Computed values

orthorhombic Hg3Be2Se4Te (space group No. 44); PET-OMAD-S (machine-learned potential); formation energy: -0.3 eV/atom
cubic Co3RuAl4 (space group No. 229); DFT-r2SCAN; formation energy: -0.6 eV/atom
trigonal Sn5SiGe6 (space group No. 156); DFT-HSE06 (remark: doubtful: it includes the strain energy of another functional's geometry); formation energy: 0.1 eV/atom
trigonal LaErLi2Si2 (space group No. 164); DFT-r2SCAN; formation energy: -0.7 eV/atom
tetragonal TiPd6Bi (space group No. 123); BEEF-vdW; formation energy: -0.4 eV/atom
stannite copper cadmium germanium selenide; PET-OMat-S+D3(BJ) (machine-learned potential); formation energy: -0.3 eV/atom
tetragonal CdSn2Se3 (space group No. 139); PET-OMat-S (machine-learned potential); formation energy: -0.4 eV/atom
trigonal BaHfAs2O8 (space group No. 164); DFT-HSE06 (remark: doubtful: it includes the strain energy of another functional's geometry); formation energy: -2.3 eV/atom
ZrTi6Sn4 (space group R-3m); MS1 (remark: doubtful: it includes the strain energy of another functional's geometry); formation energy: -0.5 eV/atom
LaLu5IrTe2 (space group Amm2); DFT-r2SCAN; formation energy: -0.9 eV/atom
tetragonal IrPtNi4Al6 (space group No. 107); optB88-vdW; formation energy: -0.7 eV/atom
orthorhombic Pd6NiAl2 (space group No. 69); SevenNet-0 (machine-learned potential) (remark: doubtful: it relaxed to a cell whose proportions differ from the given one's by over 8%); formation energy: -0.6 eV/atom
rhombohedral PbB2HfO6 (space group No. 148); MACE-MPA-0 (machine-learned potential); formation energy: -2.7 eV/atom
trigonal ZrMo2Si3C6 (space group No. 156); DFT-HSE06 (remark: doubtful: it includes the strain energy of another functional's geometry); formation energy: 0.1 eV/atom
trigonal Sn4Ge2STe5 (space group No. 156); MACE-MPA-0 (machine-learned potential); formation energy: -0.2 eV/atom
tetragonal Ti2RuNi2Al5 (space group No. 123); PET-OMat-S (machine-learned potential); formation energy: -0.6 eV/atom
orthorhombic V2Pd (space group No. 63); BEEF-vdW; formation energy: -0.1 eV/atom
tetragonal InGa2AlP4 (space group No. 82); PET-OMat-S (machine-learned potential); formation energy: -0.4 eV/atom
monoclinic MgCd2SSe2 (space group No. 8); PET-OMat-S+D3(BJ) (machine-learned potential); formation energy: -0.8 eV/atom
trigonal HfSnPtTe6 (space group No. 156); rev-vdW-DF2; formation energy: -0.4 eV/atom
tetragonal MgSc2Ru (space group No. 123); RPA@r2SCAN; formation energy: -0.4 eV/atom
orthorhombic ZrTiSi (space group No. 62); MACE-MPA-0 (machine-learned potential); formation energy: -0.8 eV/atom
Co6ZrSi4 (space group P-6m2); BEEF-vdW (remark: doubtful: it includes the strain energy of another functional's geometry); formation energy: -0.6 eV/atom
monoclinic Cs2TiF2Cl4 (space group No. 12); DFT-r2SCAN; formation energy: -2.6 eV/atom
rhombohedral Pt6Al (space group No. 148); DFT-PBEsol; formation energy: -0.2 eV/atom
Mo2B (space group P-31m); LAK (remark: doubtful: it includes the strain energy of another functional's geometry); formation energy: -0.1 eV/atom; vs experimental value: Mo2B (tetragonal, I4/mcm): formation enthalpy = -106.8 kJ/mol
tetragonal Ba3LaAg4 (space group No. 123); DFT-HSE06 (remark: doubtful: it includes the strain energy of another functional's geometry); formation energy: -0.2 eV/atom
NpRh2Ge2 (space group I4/mmm); DFT-r2SCAN (remark: doubtful: it includes the strain energy of another functional's geometry); formation energy: -0.8 eV/atom
monoclinic P2TeSeS (space group No. 12); rMS-RPBEl (remark: doubtful: it includes the strain energy of another functional's geometry); formation energy: 0.2 eV/atom
trigonal Ag3AlGa2S6 (space group No. 159); rSCAN (remark: doubtful: it includes the strain energy of another functional's geometry); formation energy: -0.6 eV/atom
orthorhombic UGa (space group No. 65), Cmmm starting structure; MACE-MPA-0 (machine-learned potential); formation energy: 0.1 eV/atom
tetragonal Zn2GeSiAs4 (space group No. 121); MACE-MPA-0 (machine-learned potential); formation energy: -0.2 eV/atom